Simulation summary

Calculations on the neutral Vac$_{\mathrm{P}}$ defect (site 3 of 3) in Al$_{2}$B$_{2}$P$_{3}$Sb (space group R3m) (32 atoms per supercell) with TM yield a computed gap between filled and empty levels of 0.059 eV.

With DFT-PBEsol, we obtain for Ni2CuAl2 (space group R3m) (remark: without LO-TO splitting) a top optical phonon of 366 cm⁻¹.

Calculations on LaRuIn(10$\bar{1}$0) (space group P$\bar{6}$2m) (film 6.4 angstroms in thickness) with vdW-DF-cx yield a density of states within about 0.2 eV of the Fermi level of 0.484 states/eV per atom.

Calculations on the neutral Se$_{\mathrm{S}}$ defect in a sheet of In$_{3}$GaSe$_{3}$S (32 atoms per supercell) with DFT-PBEsol (remark: doubtful) yield an electron affinity of 4.35 eV.

With DFT-PBEsol, we obtain for BaBi3 (space group C2/m) an energy of formation of -0.50 eV per atom.

With r²SCAN+D3(BJ)+SOC, we obtain for the neutral H$_{\mathrm{i}}$ defect in Ti$_{3}$InN$_{2}$ (space group P6$_{3}$/mmc) (48 atoms per supercell) a density of states within about 0.4 eV of the Fermi level of 0.477 states/eV per atom.

With PET-OMAD-S (machine-learned potential), we obtain for WInO$_{4}$ (space group P2$_{1}$/c) a shear modulus (Hill average) of 81.06 GPa, a Young's modulus (Hill average) of 211.2 GPa, a Poisson's ratio (Hill average) of 0.303, a longitudinal speed of sound in a polycrystal of 5.884 km/s, a transverse speed of sound in a polycrystal of 3.130 km/s and an elastic Debye temperature of 453.2 K.

With PBEsol+DMFT, we obtain for HfTiFe$_{2}$Ir$_{2}$Ga$_{2}$ (space group P$\bar{4}$m2) a largest lasting moment of a d shell in the paramagnet of 0.138 μB and a largest instantaneous moment of a d shell of 1.667 μB.

With r²SCAN+rVV10, we obtain for Cr substituting for Mo in TiTa2Mo6 (space group P-31m) (1 in 18) a substitution energy of 0.79 eV.

With B3LYP, we obtain for the neutral Vac$_{\mathrm{O}}$ defect in AuCoO$_{2}$ (space group R$\bar{3}$m) (28 atoms per supercell) a computed widest gap near the Fermi level of 1.971 eV and a computed gap between filled and empty levels of 1.971 eV.

With DFT-HSE06, we obtain for the Zn$_{\mathrm{Cu}}$ defect in CuSnSb (space group F$\bar{4}$3m) (substituted fraction x = 1/8) a computed gap between filled and empty levels of 0.000 eV.

With optPBE-vdW, we obtain for Ca substituting for Mg (4-fold site) in Mg9Si5 (space group P63/m) (1 in 18) (remark: doubtful: it includes the strain energy of another functional's geometry) a substitution energy of -0.64 eV.

With r²SCAN+D3(BJ), we obtain for the (010) surface of MgZn6Ga2 (space group Immm) (14.9 Å film) a work function of 4.38 eV.

With PBEsol+D3(BJ), we obtain for the Bi$_{\mathrm{Sb}}$ defect (site 2 of 3) in In$_{5}$AlSb$_{6}$ (space group P$\bar{4}$m2) (substituted fraction x = 1/24) (remark: doubtful: it includes the strain energy of another functional's geometry) a substitution energy of 0.37 eV.

Calculations on the (101) surface of Mg4AgGa5 (space group P4/mmm) (11.9 Å film) with DFT-HSE06 (remark: doubtful: the cells may differ in a second way, such as a distortion that only some of them made, so their differences needn't come from the stated change) yield a work function of 3.72 eV.

Calculations on TaMo$_{5}$W$_{3}$ (space group Imm2) with EAM (force field) yield a shear modulus (Hill average) of 125.1 GPa, a Young's modulus (Hill average) of 326.6 GPa, a highest zone-centre vibration of the computed cell of 245.7 cm⁻¹, an energy of mixing from TaW8 and TaMo8 in the I4/mmm structure of 3.257 meV/atom, a Poisson's ratio (Hill average) of 0.306 and a longitudinal speed of sound in a polycrystal of 5.654 km/s.

Calculations on Y$_{2}$VAsO$_{8}$ (space group I$\bar{4}$m2) with B3LYP yield a computed band gap of 5.40 eV.

With DFT-PBEsol, we obtain for MnAl$_{3}$(100) (space group P4$_{2}$/mnm) (film 12.4 angstroms in thickness) a density of states within about 0.2 eV of the Fermi level of 0.524 states/eV per atom, a spin polarisation near the Fermi level of 29.75 % and a largest spin moment on one atom of 2.457 μB.

With r²SCAN+rVV10, we obtain for the Mn$_{\mathrm{Rh}}$ defect in ScRh$_{2}$NiB (space group P4/mmm) (substituted fraction x = 1/12) a density of states within about 0.4 eV of the Fermi level of 0.219 states/eV per atom, a spin polarisation near the Fermi level of -34.00 %, a net spin moment of the cell of 2.194 μB and a largest spin moment on one atom of 2.546 μB.

Calculations on K$_{2}$AuCoO$_{4}$(010) (space group Amm2) (film 4.4 angstroms in thickness) with HISS yield an electron affinity of 0.61 eV.

With DFT-PBEsol, we obtain for Rh$_{2}$Si(010) (space group Pnma) (film 7.8 angstroms in thickness) a work function of 4.91 eV.

Calculations on the neutral Ga$_{\mathrm{Sc}}$ defect in MgScGa (space group P6$_{3}$/mmc) (36-atom supercell, referenced to the pure elements) with r²SCAN+D3(BJ)-ATM yield a defect formation energy of 1.95 eV.

With DFT-r2SCAN, we obtain for TiMo11 (space group Cmmm) a volume of 15.6 Å³ per atom.

Calculations on a (10-10) film of TiV2 (about 13 Å thick) with HSEsol yield a density of states within about 0.2 eV of the Fermi level of 1.101 states/eV per atom.